DFT results

According to rev-vdW-DF2, WHfS4 [P-6m2] has a near-Fermi-level density of states (DOS, window half-width ≈ 0.2 eV) of 0.219 states/eV per atom, a polycrystalline shear modulus in the Voigt-Reuss-Hill approximation of 26.20 GPa, an aggregate Young's modulus Y (VRH) of 67.13 GPa, an elastic stiffness constant C11 of 175.9 GPa, an elastic stiffness constant C12 of 68.76 GPa and an elastic stiffness constant C13 of 8.78 GPa.
At the r²SCAN level, BeMnO2 [I-42d] (on the lattice of BeMgO2) shows a K0 of 211 GPa.
At the PET-MAD-S 1.6+D3(BJ) (machine-learned potential) level, KBaP [F-43m, cubic] shows a lowest q = 0 optical phonon frequency ν_opt (minus sign if imaginary) of 120.1 cm^-1.
At the HSE level, FeCo3Ni [P21/m, monoclinic] (fixed FeCo3Pt cell) shows a net magnetic moment μ of 1.96 μB per atom.
At the vdW-DF-cx level, TiWCo5Pt [Pmm2, orthorhombic] shows a near-Fermi-level density of states (DOS, window half-width ≈ 0.2 eV) of 0.900 states/eV per atom.
At the r²SCAN level, Pt4FeZn3 [I4/mmm] shows a near-Fermi-level density of states (DOS, window half-width ≈ 0.2 eV) of 0.232 states/eV per atom, a spin polarization near the Fermi level of -17.45 % and a maximum site-projected spin moment of 3.413 Bohr magnetons.
At the WC level, V2MoO8 [Cmm2, orthorhombic] shows an effective mass of electrons of 0.95 mₑ.
According to SCAN, TaMoW2 [Fm-3m, cubic] (remark: doubtful: it includes the strain energy of another functional's geometry) has a formation energy from the elements of -0.07 eV/atom.
At the GGA-PBEsol level, CrCu4 [I4/m, tetragonal] shows an atomic volume of 11.8 Å3/atom.
According to BEEF-vdW, MnFe2Ge3 [Cmmm, orthorhombic] has an atomic volume of 14.8 Å3/atom.
According to LDA, V2AlB2 [Cmmm, orthorhombic] (fixed Mn2AlB2 cell) has a net magnetic moment μ of 0.04 μB per atom.
At the GGA-PBEsol level, Hg3ZnS2Se2 [P3m1, trigonal] shows a lowest q = 0 optical phonon frequency ν_opt (minus sign if imaginary) of 19.28 cm^-1.
According to r2SCAN+rVV10, Hf2SnSe6 [C2/m] has an atomic volume of 26.3 Å3/atom.
According to PET-OMat-S (machine-learned potential), La2Te3 [Fddd] (remark: without LO-TO splitting) has a highest Γ-point phonon frequency of 153 cm^-1.
At the GGA-PBEsol level, Ba2LaIrO6 [C2/m, monoclinic] (ε_biax = -1% in the (001) plane) shows an atomic volume of 15.4 Å3/atom.
According to SevenNet-0 (machine-learned potential), TiVIr6 [P-6m2, hexagonal] has an elastic stiffness constant C44 of 60.44 GPa, a νH of 0.390, a longitudinal sound velocity vl (polycrystalline) of 4.584 km s⁻¹, a speed of sound (shear waves, polycrystal) of 1.949 km s⁻¹ and an elastic-constant Debye temperature TD of 269.8 K.
According to r²SCAN, La2Cu4P3 [I-4m2] has a formation energy from the elements of -0.76 eV/atom.
According to r2SCAN+D3(BJ), C6H12N4O8Sn [P-1, triclinic] has a K0 of 9 GPa.
According to rVV10, C6H14P4O4Te2 [P-1] (+2.4% biaxial strain in the (001) plane, other dimensions held) (remark: doubtful) has a direction-averaged hole mass mh (harmonic mean) of 2.666 mₑ.
At the HSE level, alpha-Ga2O3 [R-3c] (+2.4% biaxial strain in the (10-10) plane, other dimensions held) shows a calculated min. direct gap of 4.226 eV, an elastic strain energy of 16.63 meV per atom and a direction-averaged in-plane stress σip (positive for tension) of 11.22 GPa. In the lab, unstrained Ga2O3 (α (corundum), R-3c) shows a smallest direct gap of 5.3 eV.
At the mBEEF level, MoNbS4 [Pmma, orthorhombic] (remark: doubtful: it includes the strain energy of another functional's geometry) shows a ΔE vs. Pmmn order of 0.123 meV per atom.
At the AK13 level, C22H12N2O2S [P-1] (at 1.5 GPa) (remark: doubtful) shows an effective mass of electrons of 6.05 mₑ.
According to GGA-PBEsol, Zn2SSe [Pmmn, orthorhombic] has a formation energy from the elements of -0.47 eV/atom.
According to PET-OMat-S (machine-learned potential), Rh4Ni5 [I4/mmm, tetragonal] has a formation energy from the elements of 0.04 eV/atom.
According to r²SCAN, TiCoAl [P-62m, hexagonal] has a formation energy from the elements of -0.48 eV/atom.
According to GGA-PBEsol, RuMn [P4/mmm, tetragonal] has a near-Fermi-level density of states (DOS, window half-width ≈ 0.4 eV) of 1.143 states/eV per atom, a polycrystalline shear modulus in the Voigt-Reuss-Hill approximation of 163.4 GPa, an aggregate Young's modulus Y (VRH) of 406.2 GPa, a maximum site-projected spin moment of 1.634 Bohr magnetons, a νH of 0.243 and a longitudinal sound velocity vl (polycrystalline) of 6.737 km s⁻¹.
According to SCAN, titanium digermanide [I4/mmm, tetragonal] has a near-Fermi-level density of states (DOS, window half-width ≈ 0.2 eV) of 0.880 states/eV per atom and a mean carrier speed at the Fermi energy of 4.526 10⁵ m/s.
At the r2SCAN-L level, Ta4Mo3 [I4/mmm, tetragonal] (uniaxially strained by -1% along [100]) shows an atomic volume of 17.0 Å3/atom.
According to LDA, Cr2FePt9 [P4/mmm, tetragonal] has a calculated E_gap of 0.00 eV.
At the GGA-PBEsol level, Ta3NbO10 [P1, triclinic] (uniaxially strained by +3% along [100]) shows an atomic volume of 12.2 Å3/atom.
According to HISS, WPt2Cd [P4/mmm, tetragonal] has an atomic volume of 15.9 Å3/atom.
At the HSE level, V2Au [C2/m, monoclinic] (ε_biax = +0.5% in the (100) plane) shows a calculated E_gap of 0.00 eV.